DFT results

- Ta₃Mo₂ (R3̄m), neutral Mo monovacancy, 35-atom simulation cell: DFT-HSE06 density of states N(E) averaged over approximately EF ± 0.4 eV 0.619 states/eV per atom
- Ba2SrPd (Immm), (010) surface, 12.1 Å film: LDA (VWN) density of states N(E) averaged over approximately EF ± 0.2 eV 0.886 states/eV per atom
- Ti2Hf3C3N2 (R3m): BEEF-vdW density of states N(E) averaged over approximately EF ± 0.4 eV 0.260 states/eV per atom
- Mg₃HfNi₄ (P4/mmm): DFT-HSE06 calculated band gap Eg 0.00 eV
- Ti₃GaC (R3̄m), Ge substituting for Ga, substitution level 1/7: DFT-HSE06 density of states N(E) averaged over approximately EF ± 0.4 eV 0.460 states/eV per atom
- Ca₂Mg₃In₂ (P1̄): DFT-r2SCAN unit cell dimension a 4.763 Å, lattice parameter b 6.140 Å, unit-cell parameter c 7.639 Å, density ρ 3.347 g/cm^3, average nearest-neighbor distance 3.082 Å, avg. distance from In to its 10 NNs 3.197 Å
- ZnMoO4 (P2/c), Ru substituting for Zn, 1 in 4: DFT-PBEsol calculated maximum gap around the Fermi energy 1.444 eV, calculated energy of the lowest unoccupied state relative to the highest occupied state 0.281 eV; vs measured: undoped ZnMoO4 (wolframite, P2/c): band gap = 3.22 eV
- Ba₂MgAu₄Ge₃ (C222), As substituting for Ge (5-fold site), substitution level 1/9: DFT-r2SCAN substitutional energy -0.45 eV
- Sc₂PTe₂ (R3̄m), sheet, 1L: r2SCAN+D3(BJ) workfunction 5.68 eV
- AgSnBi (F4̄3m), Mg substituting for Ag, substitution level 1/8: DFT-PBEsol density of states N(E) averaged over approximately EF ± 0.4 eV 0.369 states/eV per atom
- Cs₂SiH₆ (Fm3̄m), (110) facet, d_slab = 5.9 Å: DFT-HSE06 ionization potential (IP) 4.78 eV
- HfFe₂Ni₃ (Imm2): HSE12s (remark: doubtful: the cell isn't fully relaxed) density of states N(E) averaged over approximately EF ± 0.4 eV 0.304 states/eV per atom, spin polarization P close to the Fermi level 8.78 %, maximum site-projected spin moment 3.326 μ_B, enthalpy of mixing ΔH_mix from the F4̄3m end members HfFe₅ and HfNi₅ -82.57 meV per atom